Computed values

When Al3 H12 Li1 Rb2 in R3̄m, rhombohedral is calculated with HSE06, the theoretical minimum vertical gap between the valence and conduction bands is 4.19 eV and the theoretical band gap with SOC is 4.19 eV.
When Se3 Ta1 in Pmmn, orthorhombic is calculated with r2SCAN+rVV10, the ε″ (interband, 3 eV) is 9.8 and the ε″ (interband, 5 eV) is 12.